DFT results

| compound | symmetry | theory | mean electron mass [m_e] |
|---|---|---|---|
| HfSe2O6 | P2_1/c | DFT (r2SCAN) | 0.97 |